Simulation summary

According to r2SCAN meta-GGA, Si0.65Mg0.28B0.07O1.685 glass (remark: a learned potential made the glass) has a static dielectric constant of 5.30.

At the r2SCAN with HSE06's shift level, Hf0.77La0.23OxNy glass (N/(N+O) = 0.3) (remark: a learned potential made the glass) shows a computed Tauc gap of 3.52 eV and a refractive index at 633 nm of 2.293.